When Ga6AlP2As5 [Cm] (+0.5% uniaxial strain along [100]) is calculated with GFN1-xTB (tight binding), the atomic volume is 23 Å3/atom.
We ran DFT-PBE on TaW<sub>5</sub>N<sub>6</sub> [#6] and found that its atomic volume is 10 Å3/atom.